{"formula": "splitting of Mo(PF₃)₆* into Mo(PF₃)₅* and PF₃* on the Mo₅Si₃(110) surface with silicon as the outermost layer", "xc": "harmonic transition-state theory on RPBE//rev-vdW-DF2", "remark": "the reactant is unbound in this method, so this means little", "log10 of the forward rate constant in s⁻¹ (200 °C)": -3.6, "log10 of the forward rate constant in s⁻¹ (300 °C)": -0.6, "log10 of the forward rate constant in s⁻¹ (400 °C)": 1.4}
{"formula": "reaction Ir(MeCp)(chd)* → Ir(cyclo[CH2CHCHCHCHCH])(MeCp)* + H* on Ir(211)", "case": "chd: 1,3-cyclohexadiene", "xc": "harmonic transition-state theory on optB88-vdW//rev-vdW-DF2", "remark": "the same calculation in rev-vdW-DF2 missed its lab check on barriers; an adsorbate's ring lies on the surface, and has nearly left its metal; DFT didn't follow the whole path", "log10 of the forward rate constant in s⁻¹ (200 °C)": 2.0, "log10 of the forward rate constant in s⁻¹ (300 °C)": 3.8, "log10 of the forward rate constant in s⁻¹ (400 °C)": 5.1}
{"formula": "the reaction Al(CH3)2Cl* → Al(CH3)2* + Cl* on Al/Rh-terminated RhAl(110) precovered with 7.9 CH3 per nm²", "case": "1.01 nm² cell", "xc": "harmonic transition-state theory on rev-vdW-DF2", "remark": "this method missed its lab check on clean surfaces' barriers; the saddle has no imaginary mode on a rigid slab; the layer rearranges into a higher form than its reference, and a lower one may exist; may be too fast, as any rise to the separated fragments isn't counted", "log10 of the forward rate constant in s⁻¹ (200 °C)": -15.2, "log10 of the forward rate constant in s⁻¹ (300 °C)": -10.7, "log10 of the forward rate constant in s⁻¹ (400 °C)": -7.6, "log10 of the reaction probability per collision from the gas (300 °C, if the layer doesn't block it)": -23.3}
{"formula": "transfer of one hydrogen atom from CH₃OH* to the surface, leaving CH₂OH*, on Mo(110) initially covered with 2.3 EtCp groups/nm²", "case": "cell cross-section 1.75 nm^2", "xc": "harmonic transition-state theory on optB88-vdW//rev-vdW-DF2", "remark": "the same calculation in rev-vdW-DF2 missed its lab check on clean surfaces' barriers", "log10 of the forward rate constant in s⁻¹ (200 °C)": 4.6, "log10 of the forward rate constant in s⁻¹ (300 °C)": 5.8, "log10 of the forward rate constant in s⁻¹ (400 °C)": 6.6, "log10 of the backward rate constant in s⁻¹ (300 °C, per site at unit coverages)": 2.0}
{"formula": "reaction Rh(acac)(cod)* → Rh(cod)* + acac* on Rh(111) precovered with 5.1 O per nm²", "case": "1.57 nm² cell, acac: acetylacetonate, cod: 1,5-cyclooctadiene", "xc": "harmonic transition-state theory on rev-vdW-DF2", "remark": "this method missed its lab check on clean surfaces' barriers; DFT didn't follow the whole path; may be too fast, as any rise to the separated fragments isn't counted", "log10 of the forward rate constant in s⁻¹ (200 °C)": 10.8, "log10 of the forward rate constant in s⁻¹ (300 °C)": 11.5, "log10 of the forward rate constant in s⁻¹ (400 °C)": 12.0, "log10 of the reaction probability per collision from the gas (300 °C, if the layer doesn't block it)": 0.0}
{"formula": "reaction Ti(CH3)2Cp2* → Ti(cyclo[CCHCHCHCH])(CH3)2(Cp)* + H* on Si/Ti-terminated C54-TiSi2(131) (axes a < b < c)", "xc": "harmonic transition-state theory on optB88-vdW//rev-vdW-DF2", "remark": "the same calculation in rev-vdW-DF2 missed its lab check on barriers", "log10 of the forward rate constant in s⁻¹ (200 °C)": 4.3, "log10 of the forward rate constant in s⁻¹ (300 °C)": 5.8, "log10 of the forward rate constant in s⁻¹ (400 °C)": 6.8, "log10 of the reaction probability per collision from the gas (300 °C)": 0.0}
{"formula": "SiHF* → SiF* + H* on Si-terminated ZrSi₂(021) (c < a < b)", "xc": "harmonic transition-state theory on r2SCAN+rVV10//rev-vdW-DF2", "remark": "the same calculation in rev-vdW-DF2 missed its lab check on barriers; the barrier may be too low, as DFT didn't follow the whole path", "log10 of the forward rate constant in s⁻¹ (200 °C)": 11.5, "log10 of the forward rate constant in s⁻¹ (300 °C)": 11.7, "log10 of the forward rate constant in s⁻¹ (400 °C)": 11.9, "log10 of the backward rate constant in s⁻¹ (300 °C, per site at unit coverages)": 6.0}
{"formula": "surface reaction CH₃CH(CH₃)OH_ads → CH₃CH(CH₂)OH_ads + H_ads on Ru(0001) with 2.9 × 10¹⁴ cm⁻² of preadsorbed CH₂CHCH₂", "case": "cell cross-section 1.02 nm^2", "xc": "harmonic transition-state theory on r2SCAN+rVV10//rev-vdW-DF2", "remark": "the same calculation in rev-vdW-DF2 missed its lab check on clean surfaces' barriers; may be too fast, as any rise to the separated fragments isn't counted", "log10 of the forward rate constant in s⁻¹ (200 °C)": 5.5, "log10 of the forward rate constant in s⁻¹ (300 °C)": 6.6, "log10 of the forward rate constant in s⁻¹ (400 °C)": 7.5}
{"formula": "elementary step CH₂CCH* → CHCCH* + H* at the Hf/N-terminated (100) surface of HfN", "xc": "harmonic transition-state theory on optB88-vdW//rev-vdW-DF2", "remark": "the same calculation in rev-vdW-DF2 missed its lab check on barriers", "log10 of the forward rate constant in s⁻¹ (200 °C)": 1.7, "log10 of the forward rate constant in s⁻¹ (300 °C)": 3.6, "log10 of the forward rate constant in s⁻¹ (400 °C)": 5.0, "log10 of the backward rate constant in s⁻¹ (300 °C, per site at unit coverages)": 3.2}
{"formula": "reaction Cu(iPr-amd)* → Cu* + iPr-amd* on Al-terminated θ-CuAl2(001) precovered with 16.4 H per nm²", "case": "1.83 nm² cell, iPr-amd: N,N'-diisopropylacetamidinate", "xc": "harmonic transition-state theory on r2SCAN+rVV10//rev-vdW-DF2", "remark": "the same calculation in rev-vdW-DF2 missed its lab check on clean surfaces' barriers; the surface itself rearranges; the layer rearranges into a higher form than its reference, and a lower one may exist; may include a further rebuilding of the surface; the barrier may be far too high, as the top wasn't joined to the reactant; no saddle, as the path falls straight to the products; may be too fast, as any rise to the separated fragments isn't counted", "log10 of the forward rate constant in s⁻¹ (200 °C)": 1.7, "log10 of the forward rate constant in s⁻¹ (300 °C)": 3.5, "log10 of the forward rate constant in s⁻¹ (400 °C)": 4.7}
{"formula": "reaction Al(CH3)3* → Al(CH3)2* + CH3* on Al-terminated RuAl(100) precovered with 1.9 chd per nm²", "case": "1.61 nm² cell, chd: 1,3-cyclohexadiene", "xc": "harmonic transition-state theory on r2SCAN+rVV10//rev-vdW-DF2", "remark": "the same calculation in rev-vdW-DF2 missed its lab check on clean surfaces' barriers", "log10 of the forward rate constant in s⁻¹ (200 °C)": 2.5, "log10 of the forward rate constant in s⁻¹ (300 °C)": 4.4, "log10 of the forward rate constant in s⁻¹ (400 °C)": 5.7, "log10 of the reaction probability per collision from the gas (300 °C, if the layer doesn't block it)": -0.2}
{"formula": "splitting of Al(CH₂CHCH₂)(CH₃)₂* into Al(CH₃)₂* and CH₂CHCH₂* on the Ni₂Al₃(10-11) surface with aluminum as the outermost layer", "xc": "harmonic transition-state theory on r2SCAN+rVV10//rev-vdW-DF2", "remark": "the same calculation in rev-vdW-DF2 missed its lab check on barriers", "log10 of the forward rate constant in s⁻¹ (200 °C)": 10.6, "log10 of the forward rate constant in s⁻¹ (300 °C)": 11.1, "log10 of the forward rate constant in s⁻¹ (400 °C)": 11.5, "log10 of the backward rate constant in s⁻¹ (300 °C, per site at unit coverages)": 8.1, "log10 of the reaction probability per collision from the gas (300 °C)": 0.0}
{"formula": "the reaction TiCpCl3* + H* → TiCpCl2* + HCl* on Al-terminated Al3Ti(110) precovered with 17.1 H per nm²", "case": "1.4 nm² cell", "xc": "harmonic transition-state theory on rev-vdW-DF2", "remark": "this method missed its lab check on clean surfaces' barriers; the layer rearranges into a higher form than its reference, and a lower one may exist; the search may have missed a lower arrangement of the layer; may be too fast, as any rise to the separated fragments isn't counted", "log10 of the forward rate constant in s⁻¹ (200 °C, per site at unit coverages)": -11.2, "log10 of the forward rate constant in s⁻¹ (300 °C, per site at unit coverages)": -6.9, "log10 of the forward rate constant in s⁻¹ (400 °C, per site at unit coverages)": -3.8}
{"formula": "reaction Ni(CH2CHCH2)(Cp)* → Ni(cyclo[CCHCHCHCH])(CH2CHCH2)* + H* on Ni-terminated δ-Ni2Si(100) (axes b < a < c) precovered with 1.9 CH2CHCH2 per nm²", "case": "cell cross-section 1.05 nm^2", "xc": "harmonic transition-state theory on rev-vdW-DF2", "remark": "this method missed its lab check on clean surfaces' barriers; the layer rearranges into a higher form than its reference, and a lower one may exist; an adsorbate's ring lies on the surface, and has nearly left its metal; the barrier may be too high, as the path starts above the reactants' lowest state; may be too fast, as any rise to the separated fragments isn't counted", "log10 of the forward rate constant in s⁻¹ (200 °C)": 2.3, "log10 of the forward rate constant in s⁻¹ (300 °C)": 4.3, "log10 of the forward rate constant in s⁻¹ (400 °C)": 5.7}
{"formula": "the reaction Ni(CH2CHCH2)2* → Ni(CH2CHCH2)(CH2CCH2)* + H* on Si-terminated NiSi2(111) precovered with 7.8 H per nm²", "case": "1.15 nm² cell", "xc": "harmonic transition-state theory on rev-vdW-DF2", "remark": "this method missed its lab check on clean surfaces' barriers; the layer rearranges into a higher form than its reference, and a lower one may exist; the barrier may be too low, as DFT didn't follow the whole path; may be too fast, as any rise to the separated fragments isn't counted", "log10 of the forward rate constant in s⁻¹ (200 °C)": -0.3, "log10 of the forward rate constant in s⁻¹ (300 °C)": 2.1, "log10 of the forward rate constant in s⁻¹ (400 °C)": 3.9, "log10 of the reaction probability per collision from the gas (300 °C, if the layer doesn't block it)": -3.0}
{"formula": "reaction Ta((CH3)3CN)(HN(CH3)2)(N(CH3)2)2(NH2)* → Ta((CH3)3CN)(N(CH3)2)2(NH2)* + HN(CH3)2* on N-terminated ε-TaN(10-11)", "xc": "harmonic transition-state theory on RPBE//rev-vdW-DF2", "remark": "the barrier may be too low, as DFT didn't follow the whole path", "log10 of the forward rate constant in s⁻¹ (200 °C)": 13.0, "log10 of the forward rate constant in s⁻¹ (300 °C)": 13.1, "log10 of the forward rate constant in s⁻¹ (400 °C)": 13.1, "log10 of the backward rate constant in s⁻¹ (300 °C, per site at unit coverages)": -8.4}
{"formula": "reaction AlH3(N(CH3)3)* → AlH3* + N(CH3)3* on Al/Sc-terminated Al3Sc(111) precovered with 6.9 Cl per nm²", "case": "cell cross-section 1.16 nm^2", "xc": "harmonic transition-state theory on r2SCAN+rVV10//rev-vdW-DF2", "remark": "the same calculation in rev-vdW-DF2 missed its lab check on clean surfaces' barriers; an adsorbed state may be short-lived; it may split as it lands; only an estimate, as no saddle converged; may be too fast, as any rise to the separated fragments isn't counted", "log10 of the forward rate constant in s⁻¹ (200 °C)": 5.4, "log10 of the forward rate constant in s⁻¹ (300 °C)": 6.8, "log10 of the forward rate constant in s⁻¹ (400 °C)": 7.9}
{"formula": "H atom transfer from adsorbed AlH₂I to the Al-terminated NiAl(100) surface, leaving AlHI*", "xc": "harmonic transition-state theory on r2SCAN+rVV10//rev-vdW-DF2", "remark": "the same calculation in rev-vdW-DF2 missed its lab check on barriers", "log10 of the forward rate constant in s⁻¹ (200 °C)": 7.5, "log10 of the forward rate constant in s⁻¹ (300 °C)": 8.6, "log10 of the forward rate constant in s⁻¹ (400 °C)": 9.3, "log10 of the backward rate constant in s⁻¹ (300 °C, per site at unit coverages)": 7.6, "log10 of the reaction probability per collision from the gas (300 °C)": 0.0}
{"formula": "reaction ZrCpCl3* → ZrCl3* + (Cp)* on Al-terminated D023-ZrAl3(110)", "xc": "harmonic transition-state theory on optB88-vdW//rev-vdW-DF2", "remark": "the same calculation in rev-vdW-DF2 missed its lab check on barriers; DFT didn't follow the whole path", "log10 of the forward rate constant in s⁻¹ (200 °C)": 1.0, "log10 of the forward rate constant in s⁻¹ (300 °C)": 3.2, "log10 of the forward rate constant in s⁻¹ (400 °C)": 4.8, "log10 of the backward rate constant in s⁻¹ (300 °C, per site at unit coverages)": 6.1, "log10 of the reaction probability per collision from the gas (300 °C)": -1.3}
{"formula": "dissociation of adsorbed MoO₂Br₂ into adsorbed MoOBr₂ and O on H-covered, Si-terminated tetragonal MoSi₂(112) (7.3 H nm⁻²)", "case": "cell cross-section 1.24 nm^2", "xc": "harmonic transition-state theory on r2SCAN+rVV10//rev-vdW-DF2", "remark": "the same calculation in rev-vdW-DF2 missed its lab check on clean surfaces' barriers; the surface itself rearranges; the layer rearranges into a higher form than its reference, and a lower one may exist; may be too fast, as any rise to the separated fragments isn't counted", "log10 of the forward rate constant in s⁻¹ (200 °C)": 5.1, "log10 of the forward rate constant in s⁻¹ (300 °C)": 6.5, "log10 of the forward rate constant in s⁻¹ (400 °C)": 7.5, "log10 of the reaction probability per collision from the gas (300 °C, if the layer doesn't block it)": 0.0}
{"formula": "decomposition of adsorbed SiH₂N(CH₃)₂ to adsorbed SiHN(CH₃)₂ and adsorbed H on silicon-terminated HfSi(210) (indexed with b < c < a)", "xc": "harmonic transition-state theory on r2SCAN+rVV10//rev-vdW-DF2", "remark": "the same calculation in rev-vdW-DF2 missed its lab check on barriers", "log10 of the forward rate constant in s⁻¹ (200 °C)": 10.3, "log10 of the forward rate constant in s⁻¹ (300 °C)": 10.8, "log10 of the forward rate constant in s⁻¹ (400 °C)": 11.2, "log10 of the backward rate constant in s⁻¹ (300 °C, per site at unit coverages)": 11.2}
{"formula": "reaction Al(CH3CH(CH2)CH3)(acac)* → Al(acac)* + CH3CH(CH2)CH3* on Al/Cu-terminated η2-CuAl(001) (axes b < c < a)", "case": "acac: acetylacetonate", "xc": "harmonic transition-state theory on optB88-vdW//rev-vdW-DF2", "remark": "the same calculation in rev-vdW-DF2 missed its lab check on barriers; the barrier may be too low, as DFT didn't follow the whole path; a much lower path may exist", "log10 of the forward rate constant in s⁻¹ (200 °C)": -5.6, "log10 of the forward rate constant in s⁻¹ (300 °C)": -2.1, "log10 of the forward rate constant in s⁻¹ (400 °C)": 0.3, "log10 of the backward rate constant in s⁻¹ (300 °C, per site at unit coverages)": 1.8}
{"formula": "reaction RhF6* → RhF5* + F* on Si-terminated MnP-type RhSi(011) (axes b < a < c) precovered with 3.8 N(CH3)2 per nm²", "case": "cell cross-section 1.58 nm^2", "xc": "harmonic transition-state theory on optB88-vdW//rev-vdW-DF2", "remark": "the same calculation in rev-vdW-DF2 missed its lab check on clean surfaces' barriers; the layer rearranges into a higher form than its reference, and a lower one may exist; may be too fast, as any rise to the separated fragments isn't counted", "log10 of the forward rate constant in s⁻¹ (200 °C)": 10.8, "log10 of the forward rate constant in s⁻¹ (300 °C)": 11.2, "log10 of the forward rate constant in s⁻¹ (400 °C)": 11.4}
{"formula": "PH₂(a) → PH(a) + H(a) on the Pt(111) facet", "xc": "harmonic transition-state theory on r2SCAN+rVV10//rev-vdW-DF2", "remark": "the same calculation in rev-vdW-DF2 missed its lab check on barriers", "log10 of the forward rate constant in s⁻¹ (200 °C)": 11.9, "log10 of the forward rate constant in s⁻¹ (300 °C)": 12.0, "log10 of the forward rate constant in s⁻¹ (400 °C)": 12.2, "log10 of the backward rate constant in s⁻¹ (300 °C, per site at unit coverages)": 3.7}
{"formula": "dissociation of adsorbed AlH into adsorbed Al and H on Ni(111)", "xc": "harmonic transition-state theory on rev-vdW-DF2", "remark": "this method missed its lab check on barriers; the saddle is mainly another motion than the bond's breaking", "log10 of the forward rate constant in s⁻¹ (200 °C)": 5.4, "log10 of the forward rate constant in s⁻¹ (300 °C)": 6.7, "log10 of the forward rate constant in s⁻¹ (400 °C)": 7.6, "log10 of the backward rate constant in s⁻¹ (300 °C, per site at unit coverages)": 5.9}
{"formula": "reaction IrCl(CO)3* + H* → Ir(CO)3* + HCl* on Si-terminated IrSi(011) (axes b < a < c) precovered with 10.2 H per nm²", "case": "cell cross-section 1.57 nm^2", "xc": "harmonic transition-state theory on rev-vdW-DF2", "remark": "this method missed its lab check on clean surfaces' barriers; the layer rearranges into a higher form than its reference, and a lower one may exist; only an estimate, as no saddle converged; may be too fast, as any rise to the separated fragments isn't counted", "log10 of the forward rate constant in s⁻¹ (200 °C, per site at unit coverages)": -1.6, "log10 of the forward rate constant in s⁻¹ (300 °C, per site at unit coverages)": 1.0, "log10 of the forward rate constant in s⁻¹ (400 °C, per site at unit coverages)": 2.9}